## cubic MgNbIrNi (F-43m, cubic), Ir-site Co (Co(Ir)), 1 of 8 replaced
r2SCAN meta-GGA results
a: 6.170 Å
mean distance between the dopant and its 8 nearest neighbours: 2.624 Å
relative change in mean atomic volume: -0.954 %

## monoclinic Au3Ag2Sn2 (110) (C2/m, monoclinic), 7.6 Å thick film
TASK results
remark: doubtful: the cells may differ in a second way, such as a distortion that only some of them made, so their differences needn't come from the stated change
density of states N(E) averaged over approximately E_F ± 0.2 eV: 0.269 states/eV per atom

## orthorhombic NbCoP (Pnma, orthorhombic)
MACE-MPA-0 (machine-learned potential) results
volume: 13 Å³/atom

## SrSc2TiO6 (Pmn21), neutral O vacancy (site 1 of 4), 40-atom cell, from the pure elements
SOGGA results
remark: doubtful: it includes the strain energy of another functional's geometry
formation enthalpy: 5.5 eV

## Cd4AsSe2I (I-42m), (100) surface, 9.3 Å film
r2SCAN meta-GGA results
E_surf: 0.4 J/m²

## trigonal Pt5Cu7 (P3m1, trigonal)
rMS-RPBEl results
density of states N(E) averaged over approximately E_F ± 0.4 eV: 0.537 states/eV per atom

## orthorhombic K2PdS2 (010) (Cmc21, orthorhombic), 17.2 Å thick film
DFT-LDA results
calculated smallest valence-to-conduction band gap at the same k-point: 0.693 eV

## orthorhombic La4NiGa3 (Pmm2, orthorhombic), La-site Zr (Zr(La)) (9-fold site), 1 of 16 replaced
AM05 results
density of states N(E) averaged over approximately E_F ± 0.4 eV: 1.005 states/eV per atom

## monoclinic BaAu2SnSe2S2 (C2, monoclinic)
r2SCAN meta-GGA results
volume: 28 Å³/atom

## Ir2Pt (Cmcm), (010) surface, 11.6 Å film
vdW-DF results
calculated E_g: 0.0 eV

## tetragonal Co4Pt (I4/m, tetragonal)
DFT (PBEsol) results
magnetic moment per atom: 1.4 μB per atom

## tetragonal U2N2Te (101) (I4/mmm, tetragonal), 11.0 Å thick film
HSE06 hybrid DFT results
maximum local spin moment: 1.612 Bohr magnetons

## orthorhombic Sc2CoAs (Amm2, orthorhombic)
HSE06 hybrid DFT results
volume: 17 Å³/atom

## RbK3Na2As2 (P3m1), (11-20) surface, 5.3 Å film
HLE16 results
VBM depth below vacuum: 2.3 eV

## monoclinic Ti2TeSe6 (C2/m, monoclinic), 2D slab, 3-layer-thick film
rVV10 results
electron affinity (EA): 5.4 eV

## hexagonal PbSe (lead monoselenide) (P63/mmc, hexagonal), (11-20) facet, 8.4 Å thick film
DFT (PBEsol) results
E_surf: 0.3 J/m²

## trigonal TaNb3Co8 (P3m1, trigonal), neutral vacant Co site (Va(Co)) (site 2 of 4), 36-atom host supercell, chemical potentials taken from the elemental phases
r²SCAN+rVV10 results
formation enthalpy: 2.2 eV

## tetragonal Ag2MnAlS4 (I-4, tetragonal), neutral vacant Ag site (Va(Ag)) (site 2 of 2), 32-atom supercell
r²SCAN+rVV10 results
remark: doubtful: the average over energy may be far from the value at the Fermi level itself, and can even change the other way
density of states N(E) averaged over approximately E_F ± 0.4 eV: 0.366 states/eV per atom

## rhombohedral tetracesium lead hexabromide, Pb-site Cu (Cu(Pb)), 1 of 4 replaced
r²SCAN+rVV10 results
net spin magnetic moment per cell: 1 Bohr magnetons
maximum local spin moment: 0.510 Bohr magnetons

## MnF2 (Pbcn), neutral H interstitial, 24-atom cell
PBEsol+DMFT results
max. long-lived d moment (PM state): 4.924 Bohr magnetons
instantaneous d-shell moment (maximum over sites): 4.931 Bohr magnetons

## cubic MgYAuCu (F-43m, cubic), Au-site Ag (Ag(Au)), 1 of 8 replaced
r2SCAN meta-GGA results
a: 6.773 Å
mean distance between the dopant and its 8 nearest neighbours: 2.955 Å
relative change in mean atomic volume: 0.216 %

## orthorhombic Ba2Ag4InSn3 (C222, orthorhombic), Sn-site Cd (Cd(Sn)) (5-fold site), 1 of 9 replaced
SevenNet-l3i5 (machine-learned potential) results
substitution energy E_sub: 0.4 eV

## tetragonal SrY3In4 (P4/mmm, tetragonal), neutral Sr on the Y site (Sr(Y)) (site 3 of 3), 32-atom supercell
r2SCAN meta-GGA results
mean radial displacement of the defect's first coordination shell (positive outward): 0.075 Å
displacement d_max of the most displaced host atom: 0.075 Å

## triclinic HPb2PF10 (P-1, triclinic), Pb-site Sb (Sb(Pb)), 1 of 4 replaced
MS0 results
calculated widest DOS gap near the Fermi level E_F: 3.497 eV
calculated gap between the highest occupied and lowest unoccupied levels: 1.546 eV